DFT results

crystal & space group & case & theory & remark & result \\
\hline
Pd2YP2 & P4/nmm, no. 129 & - & GGA-PBEsol & - & volume 16.6 Å³ per atom \\
Sc3AsSeS & Imm2, no. 44 & under biaxial strain of -1.5% in the (001) plane & SevenNet-0 (machine-learned potential) & - & volume 19.5 Å³ per atom \\
Ag2Co5Cu & Cmmm & - & DFT-LDA & - & bulk modulus 208 GPa \\
Ir3Fe & Pm-3m, no. 221 & +0.8% uniaxial strain parallel to [001] & r²SCAN & - & volume 13.9 Å³ per atom \\
Fe2Mn2Sc4Si3Ge & Pm, no. 6 & ε_biax = +3% in the (010) plane, all other strains zero & HSE12 & - & density of states within about 0.4 eV of the Fermi level 0.254 states/eV per atom; spin polarisation near the Fermi level -53.58 %; largest spin moment on one atom 4.138 μB \\
Al3NiCo & Imm2, no. 44 & - & r²SCAN & - & longest distance from Co to its first shell of neighbours 2.439 Å \\
Cr2Mo2C3 & C2/m, no. 12 & - & GGA-PBEsol & - & energy of formation -0.10 eV per atom \\
TlBiCl6 & R-3m & - & HSE & - & calculated band gap 1.83 eV \\
Mo3WS4Se2Te2 & P3m1, no. 156 & P3m1-type order, 4% pairs of dissimilar atoms & r2SCAN+D3(BJ) & - & volume 20.2 Å³ per atom \\
Al5BNP3As2 & Pm, no. 6 & - & PBEsol+D3(BJ) & - & volume 17.3 Å³ per atom \\
USrO4 & R-3m & - & r²SCAN & - & static permittivity 19.3 \\
NiCd6 & R-3, no. 148 & - & r²SCAN & without LO-TO splitting & top optical phonon 148 cm⁻¹ \\
Hg7MgS4Se4 & P3m1, no. 156 & ε_biax = +2.4% in the (11-20) plane, all other strains zero & r²SCAN & - & energy relative to the unstrained cell 10.83 meV/atom; mean in-plane stress, positive in tension 2.557 GPa \\
Ni2Se & Cmcm, no. 63 & +2% uniaxial strain parallel to [001] & optB88-vdW & - & density of states within about 0.2 eV of the Fermi level 1.113 states/eV per atom \\
InLu3O6 & R-3, no. 148 & - & r²SCAN & - & mean electron mass 0.39 electron masses \\
Hf3Si3N8 & R3, no. 146 & under biaxial strain of +1.5% in the (0001) plane & HSE06@PBE & - & calculated smallest direct gap 4.018 eV \\